DFT results

Q: What does r²SCAN give for Ca6HfO8 [Fm-3m]?
A: The formation energy per atom is -3.35 eV/atom.

Task: estimate the r2SCAN+rVV10 result for BaY2Se4 [Cmcm].
Answer: formation energy per atom -2.30 eV/atom

Q: What does r²SCAN give for NaSr2OsO6 [P-1]?
A: The formation energy per atom is -2.17 eV/atom.

Q: What does r²SCAN give for RbGaO2 [Pbca]?
A: The formation energy per atom is -2.01 eV/atom.

Task: estimate the r2SCAN+U result for Cs3Mn4P12O36 [Cm].
Answer: formation energy per atom -2.45 eV/atom

Task: estimate the r²SCAN result for Y4Ni3Pd [Pm].
Answer: formation energy per atom -0.50 eV/atom

Q: What does r²SCAN give for BaIn2Ga2 [I4/mmm]?
A: The formation energy per atom is -0.47 eV/atom.

Task: estimate the r²SCAN result for HoCoGe2 [Cmcm].
Answer: formation energy per atom -0.61 eV/atom

Q: What does r²SCAN give for Fe7Co [I4/mmm]?
A: The formation energy per atom is -0.06 eV/atom.

Q: What does r²SCAN give for Ti3Fe2Ga3 [P-62m]?
A: The formation energy per atom is -0.33 eV/atom.

Task: estimate the r2SCAN+rVV10 result for C26H24Br2CuN4O8 [P-1].
Answer: formation energy per atom -0.29 eV/atom

Task: estimate the r²SCAN result for Ta3VW [C2/m].
Answer: formation energy per atom -0.04 eV/atom